Computed values

orthorhombic Ba3SrB8O16 [Pnc2] was studied in r²SCAN+rVV10, where its bulk modulus B equals 70 GPa. Within r²SCAN+U, orthorhombic terbium cobaltite is found to have a bulk modulus B of 220 GPa. Within r2SCAN, trigonal YHgTl [P-3m1] is found to have a bulk modulus B of 65 GPa. Within r2SCAN, trigonal NaAcF4 [P3] is found to have a bulk modulus B of 56 GPa. B2 MnNi was studied in r2SCAN, where its bulk modulus B equals 152 GPa. cubic HfCu [Pm-3m] was studied in PBE, where its bulk modulus B equals 126 GPa. Ti3SnV2S4 [P-6m2] was studied in PBE, where its bulk modulus B equals 114 GPa. trigonal LiHgIr2Te4 [P-3m1] was studied in r2SCAN, where its bulk modulus B equals 41 GPa. hexagonal ScCoSi [P63/mmc] was studied in r2SCAN, where its bulk modulus B equals 123 GPa. Within r²SCAN+rVV10, rhombohedral RbMn2AlO6 [R-3] is found to have a bulk modulus B of 76 GPa. trigonal Cd3Si13P12Cl10 [P-3] was studied in r²SCAN+rVV10, where its bulk modulus B equals 31 GPa. Within r2SCAN, hexagonal Sr2Cu3Au [P6/mmm] is found to have a bulk modulus B of 55 GPa. Within r2SCAN, tetragonal Cr2ReSi6 [I4/mmm] is found to have a bulk modulus B of 224 GPa. half-Heusler TaCoSn was studied in r²SCAN+rVV10, where its bulk modulus B equals 184 GPa. Within r2SCAN, CaIrPb [Pnma] is found to have a bulk modulus B of 87 GPa. Within PBE, rock salt lutetium monosulfide [Fm-3m] is found to have a bulk modulus B of 102 GPa.